orthorhombic Ga4Nb3Ti (Pmn21)
functional: r²SCAN
electronic density of states at the Fermi level N(E_F): 0.40 per eV per atom

orthorhombic Ir3Zr2Si4 (Cmce)
functional: r²SCAN
electronic density of states at the Fermi level N(E_F): 0.28 per eV per atom

tetragonal In2La5Sb (I4/mcm)
functional: r²SCAN
electronic density of states at the Fermi level N(E_F): 0.96 per eV per atom

trigonal Bi2Ag2CaSr (P-3m1)
functional: r²SCAN+rVV10
electronic density of states at the Fermi level N(E_F): 0.024 per eV per atom